{"formula": "gas-phase reaction SeH(NEt2) → SeH + NEt2", "xc": "ωB97M-V//PBE0-D3(BJ)", "remark": "not checked against measurements", "reaction enthalpy for bond cleavage at 298 K [kJ/mol]": 193.0, "Gibbs energy change on reaction at 298 K and 1 bar [kJ/mol]": 144, "Gibbs energy change on reaction at 500 K and 1 bar [kJ/mol]": 111, "Gibbs energy change on reaction at 700 K and 1 bar [kJ/mol]": 79}
{"formula": "clean Mo(110) surface", "case": "reaction Mo(PhEt)2 → C16H19Mo* + H* (by C-H scission; Mo(PhEt)2 = bis(ethylbenzene)molybdenum) at a full inhibitor layer of aniline (bound by aniline → C6H6N* + ½ H2; 2.6 per nm²), 1.54 nm² cell, gas at 10 Pa", "xc": "transition-state theory on optB88-vdW//r²SCAN+rVV10", "remark": "not checked against measurements; a spectator ligand has slipped on or left its metal; a structure isn't fully relaxed; an unconfirmed saddle; the inhibitors move aside, over an unknown barrier; with estimated vibrations", "base-10 logarithm of the reactive sticking coefficient, 250 °C": -17.4}
{"formula": "am-InGaZnO₄", "case": "O atom (bonded to 2 Ga and 1 Zn; 3.10 Å from the defect) at interstitial H (charge -1; as a hydroxyl; nearest metals Ga at 2.4 Å, Zn at 2.7 Å, In at 2.7 Å, Ga at 2.9 Å and Ga at 3.0 Å)", "xc": "r2SCAN", "remark": "such values missed their lab check; a learned potential made the glass; metals trap two of the electrons, and in HSE06 such forms are almost never as stable as charge +1; includes a lasting rearrangement of the glass", "electric quadrupole coupling constant C_Q of the O-17 nucleus [MHz]": 5.95, "quadrupolar asymmetry": 0.47}
{"formula": "a-SiO₂ functionalized with OH at 4.1 groups/nm²", "case": "Mg atom (bonded to 6 C, and to 2 O of the surface) of intact adsorbed MgCp2, coverage 0.69 per nm²", "xc": "PBEsol ΔSCF on r²SCAN+rVV10 geometries", "remark": "not checked against measurements; one small patch, and a learned potential made the glass; the surface is metastable, as it has a lower form; partly dissociated, with a bond stretched by over 18%", "core-level Mg 2p3/2 binding-energy shift (relative to Mg bonded to 10 C in gaseous MgCp2) [eV]": -0.88}
{"formula": "clean Ru(0001) surface", "case": "reaction Ru(tmm)(CO)3 → Ru(tmm)(CO)2* + CO* (Ru(tmm)(CO)3 = tricarbonyl(trimethylenemethane)ruthenium) at a full inhibitor layer of isopropanol (bound by iPrOH → C3H7O* + ½ H2; 3.8 per nm²), less one molecule per cell,, 1.57 nm² cell, gas at 10 Pa", "xc": "transition-state theory on optB88-vdW//r²SCAN+rVV10", "remark": "not checked against measurements; an unconfirmed saddle; the inhibitors move aside, over an unknown barrier; with estimated vibrations", "activation energy of the reaction from the adsorbed state, from the local Arrhenius slope at 250 °C [eV]": 0.26, "common logarithm of the forward reaction rate coefficient (per second, from the adsorbed state) at 250 °C": 10.6, "log10 of the back-reaction rate constant in s⁻¹ at 250 °C": 9.9, "log10 of the gross forward rate per site in s⁻¹ at 250 °C, not corrected for the reverse reaction": 4.2}
{"formula": "Mo(NtBu)2(NMe2)2 adsorbed on β-Si3N4(0001) with 6.0 F and 6.0 NH per nm²", "case": "coverage 0.67 per nm², intact", "xc": "r²SCAN+rVV10", "remark": "not checked against measurements", "binding energy to the surface (negative if bound) [eV]": -0.77}
{"formula": "HO₂⁻-mediated Ge–Ge bond oxidation of the Ge model cluster GeH₂(OH)–GeH₃ in water", "case": "3 further explicit waters, etchant at 1 mol/L, one-step oxidation", "xc": "ωB97M-V/SMD//B3LYP-D4", "remark": "this method missed its lab check", "G_rel of the reactant complex (RC) at 25 °C, with the infinitely separated reactants set to zero [kJ/mol]": 14.5, "Gibbs energy of the transition state relative to the separated reactants (2 Ge-O bonds form, Ge-Ge breaks, O-O breaks and H transfer, 25 °C) [kJ/mol]": 86.0, "G(product complex) − G(separated reactants) at 25 °C [kJ/mol]": -350.2}
{"formula": "zinc monoxide", "case": "Si on the O site (Si_O)", "xc": "r²SCAN with HSE06 band edges", "remark": "an unsure finite-size correction; such peaks were too low in GaN", "PL peak position for radiative hole capture by the +2 charge state [eV]": 0.89}
{"formula": "Au on Ru's site in amorphous Ru37Ta37N26", "case": "mean over sites", "xc": "PBEsol on r²SCAN geometries", "remark": "not checked against measurements; a learned potential made the glass; only 1 site gave a value; sites were chosen for an easy hop of the host's atom", "vacancy exchange barrier with a neighboring Ru vacancy [eV]": 0.25, "activation energy offset from ruthenium self-diffusion by vacancy hopping (migration energy difference minus vacancy binding energy) [eV]": -0.62}
{"formula": "pristine hexagonal La₂O₃(0001)", "case": "reaction La(acac)3* + 3 H* (on O) → La vacancy holding 3 H + La(acac)3(g) at a top La atom (originally bonded to 6 O), 1.20 nm² cell", "xc": "ωB97M-V//r²SCAN+rVV10", "remark": "not checked against measurements; a state may be metastable; crowded by its periodic images", "etch product desorption energy [eV]": 4.66}
{"formula": "clean TiSi₂(001) with the C54 structure", "case": "reaction MoO2(acac)2 → MoO(acac)2* + O* (with further changes of bonds; MoO2(acac)2 = bis(acetylacetonato)dioxomolybdenum), 1.57 nm² cell, gas at 10 Pa", "xc": "transition-state theory on r²SCAN+rVV10", "remark": "this method missed its lab check on sticking probabilities; a higher saddle may lie on the way; includes a rearrangement of the surface; other bonds change too; the slab has a lower form", "log10 of the net rate per site in s⁻¹ at 150 °C, for this reaction in the absence of competing ones": 4.2, "log10 of the net rate per site in s⁻¹ at 250 °C, for this reaction in the absence of competing ones": 4.1, "log10 of the net rate per site in s⁻¹ at 350 °C, for this reaction in the absence of competing ones": 4.1, "log10 of the net rate per site in s⁻¹ at 450 °C, for this reaction in the absence of competing ones": 4.0}
{"formula": "HfSb2", "sg": "Pnnm", "case": "r2SCAN structure, axes c < a < b", "xc": "PBEsol + Boltzmann transport with a constant mean free path", "remark": "the same calculation in r2SCAN missed its lab check; the mean Hall coefficient's sign depends on the scattering that is assumed; so anisotropic that a polycrystal's value can lie far from the mean", "initial slope dρ_H/dB of the ordinary Hall resistivity for B ∥ a at 295 K (negative if electron-like) [×10⁻¹⁰ m³/C]": 39.8, "low-field ordinary Hall constant at 295 K for a field applied along the b direction (positive if hole-like) [×10⁻¹⁰ m³/C]": 22.9, "ordinary part of the weak-field Hall coefficient at 295 K for H//c (R_H < 0 if electron-like) [×10⁻¹⁰ m³/C]": -19.1, "ordinary Hall effect (OHE) coefficient averaged over orientations at 295 K (weak field, negative for electrons) [×10⁻¹⁰ m³/C]": 14.5}